crystal	symmetry	system	functional	remark	result
TiV2O4	No. 227	temperature: 300, mass of: Ti, mass: 178.5	Boltzmann equation in r²SCAN+U, with Ti's mass set to 178.5	without scattering by spins	b-axis κL at room temperature (r2SCAN+U, phonon BTE, one element's mass altered) 26.37 W/m·K; lattice thermal conductivity along the c axis at room temperature (BTE, r2SCAN+U, one element's mass altered) 26.37 W/m·K
Cu11Mn13O32	R3	temperature: 300, grain: 50, mass of: Cu, mass: 300.0	Boltzmann equation in r²SCAN+U, with Cu's mass set to 300	without scattering by spins	b-axis κL at room temperature (r2SCAN+U, phonon BTE, one element's mass altered) 1.69 W/m·K; lattice thermal conductivity along the c axis at room temperature (BTE, r2SCAN+U, one element's mass altered) 1.87 W/m·K; κl,avg (grain size 50 nm, T = 300 K, BTE/r2SCAN+U, mass of one species changed) 1.13 W/m·K
Bi2NiO6	P42/mnm	temperature: 300, mass of: Ni, mass: 209.0	Boltzmann equation in r²SCAN+U, with Ni's mass set to 209	without scattering by spins	b-axis κL at room temperature (r2SCAN+U, phonon BTE, one element's mass altered) 11.54 W/m·K; lattice thermal conductivity along the c axis at room temperature (BTE, r2SCAN+U, one element's mass altered) 12.21 W/m·K
ZnMnFe4O8	No. 216	temperature: 300, grain: 50, mass of: Zn, mass: 209.0	Boltzmann equation in r²SCAN+U, with Zn's mass set to 209	without scattering by spins	b-axis κL at room temperature (r2SCAN+U, phonon BTE, one element's mass altered) 11.46 W/m·K; lattice thermal conductivity along the c axis at room temperature (BTE, r2SCAN+U, one element's mass altered) 11.46 W/m·K; κl,avg (grain size 50 nm, T = 300 K, BTE/r2SCAN+U, mass of one species changed) 4.17 W/m·K